formula & symmetry & functional & result \\
\hline
omeiite (OsAs$_{2}$) & - & r²SCAN shifted to the HSE06 gap & refractive index at 589 nm (along a) 4.82; refractive index at 589 nm (along b) 4.67; refractive index at 589 nm (along c) 4.32 \\
ScOF & #92 & r²SCAN shifted to the HSE06 gap & refractive index at 589 nm (across c) 1.78; refractive index at 589 nm (along c) 1.83 \\